DFT results

r2SCAN with spin-orbit coupling, ΔSCF run on monoclinic CaAl2O4 (monocalcium aluminate) (P2_1/m) finished: Stokes shift ΔS for Bi³⁺ ions = 0.77 eV